Computed values

r2SCAN+rVV10 predicts that F5 I1 N2 O4 (P-1) has an elastic constant (C11) of 35.5 GPa, an elastic constant (C12) of 10.5 GPa, an elastic constant (C13) of 9.7 GPa, an elastic constant (C22) of 32.2 GPa, an elastic constant (C23) of 9.5 GPa and an elastic constant (C33) of 24.3 GPa.

r2SCAN gives Mn1 Zr3 (Cmcm) an elastic constant (C11) of 146 GPa, an elastic constant (C12) of 54.7 GPa, an elastic constant (C13) of 69.1 GPa, an elastic constant (C22) of 139 GPa, an elastic constant (C23) of 72.6 GPa and an elastic constant (C33) of 115 GPa.